DFT results

pyrochlore iridate Y2Ir2O7 was studied in r2SCAN-L, where its density of electronic states g(E) within roughly 0.4 eV on either side of the Fermi level equals 0.460 states/eV per atom.
A tellurium-for-bismuth substitution in IrBiSe (P213) (1/8 substitution) was studied in DFT-PBEsol (remark: doubtful), where its energy of substitution equals 0.01 eV.